Calculations on an O atom (of a hydroxyl; neighbours In at 2.08 Å (which has 5 O), In at 2.19 Å (6 O); H at 0.970 Å; 0.97 Å from the defect) at interstitial H (charge +1; as a hydroxyl; nearest metals In at 2.6 Å, In at 2.6 Å, Ga at 2.8 Å, In at 2.8 Å and In at 3.2 Å) in amorphous In-Ga mixed oxide with a molar In-to-Ga ratio of 3:1 with DFT (r2SCAN) (remark: not checked against measurements; a learned potential made the glass; includes a lasting rearrangement of the glass; without the cell's charged background, about 0.2 eV higher per unit of positive charge; with the core hole its sign may differ) yield an initial-state O 1s core-level shift (CLS) from the mean O binding energy in the defect-free film of 0.90 eV and a change in the atom's initial-state O 1s binding energy on introducing the defect of 0.85 eV. With DFT (r2SCAN), we obtain for an O atom (bonded to 2 In and 1 Ga; 3.69 Å from the defect) at an O vacancy holding one H (charge +1; as H on metal; the missing O was bonded to 1 Ga and 3 Zn; nearest metals Ga at 1.8 Å, Zn at 1.9 Å, Zn at 2.9 Å, Zn at 3.1 Å and Ga at 3.3 Å) in a-InGaZnO4 cooled at a rate of 3 × 10¹² K/s (remark: not checked against measurements; a learned potential made the glass; includes a lasting rearrangement of the glass; without the cell's charged background, about 0.2 eV higher per unit of positive charge; with the core hole its sign may differ) an initial-state O 1s core-level shift (CLS) from the mean O binding energy in the defect-free film of 0.18 eV and a change in the atom's initial-state O 1s binding energy on introducing the defect of -0.06 eV. Calculations on an O atom (bonded to 1 Ga and 3 Zn; 2.90 Å from the defect) at interstitial H (charge +1; as a hydroxyl; nearest metals Zn at 2.4 Å, Ga at 2.4 Å, Ga at 2.5 Å, Ga at 2.5 Å and Zn at 2.6 Å) in amorphous In-Ga-Zn-O (In:Ga:Zn = 1:3:6) with DFT (r2SCAN) (remark: not checked against measurements; a learned potential made the glass; includes a lasting rearrangement of the glass; without the cell's charged background, about 0.2 eV higher per unit of positive charge; with the core hole its sign may differ) yield an initial-state O 1s core-level shift (CLS) from the mean O binding energy in the defect-free film of -0.05 eV and a change in the atom's initial-state O 1s binding energy on introducing the defect of -0.16 eV. Calculations on an O atom (of a hydroxyl; neighbours Ga at 1.99 Å (which has 5 O), Ga at 2.02 Å (4 O), In at 2.43 Å (5 O); H at 0.971 Å; 0.97 Å from the defect) at an O vacancy holding two H (charge +2; as one H on metal and a hydroxyl; the missing O was bonded to 2 In, 1 Ga and 1 Zn; nearest metals Ga at 1.7 Å, In at 2.2 Å, Zn at 2.6 Å, In at 2.7 Å and Ga at 3.7 Å) in amorphous In-Ga-Zn-O (In:Ga:Zn = 1:3:2) with DFT (r2SCAN) (remark: not checked against measurements; a learned potential made the glass; without the cell's charged background, about 0.2 eV higher per unit of positive charge; with the core hole its sign may differ) yield an initial-state O 1s core-level shift (CLS) from the mean O binding energy in the defect-free film of 1.60 eV and a change in the atom's initial-state O 1s binding energy on introducing the defect of 1.94 eV. Calculations on an O atom (bonded to 4 In; 3.06 Å from the defect) at an O vacancy (charge +2; the missing O was bonded to 3 In and 1 Zn; nearest metals In at 2.5 Å, In at 2.5 Å, In at 2.6 Å, Zn at 2.7 Å and In at 3.3 Å) in amorphous In-Ga-Zn-O (In:Ga:Zn = 10:1:1) with DFT (r2SCAN) (remark: not checked against measurements; a learned potential made the glass; without the cell's charged background, about 0.2 eV higher per unit of positive charge; with the core hole its sign may differ) yield an initial-state O 1s core-level shift (CLS) from the mean O binding energy in the defect-free film of -0.19 eV and a change in the atom's initial-state O 1s binding energy on introducing the defect of -0.04 eV. Calculations on an O atom (bonded to 2 In and 1 Zn; 3.37 Å from the defect) at an O vacancy holding two H (charge +2; as one H on metal and a hydroxyl; the missing O was bonded to 4 In; nearest metals In at 2.0 Å, In at 2.3 Å, In at 2.4 Å, In at 2.7 Å and In at 3.6 Å) in amorphous In-Ga-Zn oxide (In:Ga:Zn = 2:1:1) with DFT (r2SCAN) (remark: not checked against measurements; a learned potential made the glass; without the cell's charged background, about 0.2 eV higher per unit of positive charge; with the core hole its sign may differ) yield an initial-state O 1s core-level shift (CLS) from the mean O binding energy in the defect-free film of -0.01 eV and a change in the atom's initial-state O 1s binding energy on introducing the defect of -0.04 eV. Calculations on an O atom (bonded to 1 In, 1 Ga and 1 Zn; 2.92 Å from the defect) at an O vacancy (charge 0; the missing O was bonded to 1 In, 2 Ga and 1 Zn; nearest metals In at 1.4 Å, Ga at 1.8 Å, Zn at 2.5 Å, Ga at 2.5 Å and Ga at 3.5 Å) in amorphous In-Ga-Zn-O (In:Ga:Zn = 1:2:1) with DFT (r2SCAN) (remark: not checked against measurements; a learned potential made the glass; with the core hole its sign may differ) yield an initial-state O 1s core-level shift (CLS) from the mean O binding energy in the defect-free film of -0.25 eV and a change in the atom's initial-state O 1s binding energy on introducing the defect of 0.20 eV. With DFT (r2SCAN), we obtain for an O atom (bonded to 2 Ga; 2.85 Å from the defect) at interstitial H (charge -1; as H on metal; nearest metals Ga at 1.5 Å, Ga at 2.0 Å, Ga at 3.2 Å, Zn at 3.3 Å and Ga at 3.6 Å) in amorphous Ga-Zn mixed oxide with a molar Ga-to-Zn ratio of 5:1 (remark: not checked against measurements; a learned potential made the glass; usually not the lowest form at this charge; includes a lasting rearrangement of the glass; without the cell's charged background, about 0.2 eV higher per unit of positive charge; with the core hole its sign may differ) an initial-state O 1s core-level shift (CLS) from the mean O binding energy in the defect-free film of -0.84 eV and a change in the atom's initial-state O 1s binding energy on introducing the defect of 0.07 eV.